At the r2SCAN with semicore states level, a Zn atom (bonded to 4 O at 1.96 to 2.01 Å) in amorphous Ga-Zn oxide (Ga:Zn = 1:5) (defect-free, quenched sample 3) (remark: such values missed their lab check; a learned potential made the glass; the sign means little, as η is near 1) shows a quadrupole coupling C_Q of ⁶⁷Zn of 8.4 MHz. According to r2SCAN-D4//ωB97X-D3(BJ), the gas-phase protolysis Ni(EtCp)2 + N2H4 → Ni(NH2NH)(EtCp) + EtCpH (EtCpH: 1-ethylcyclopentadiene) (remark: the same calculation in ωB97M-V missed its lab check on transition metals' reaction enthalpies) has a reaction enthalpy at 298 K of 83.1 kJ/mol.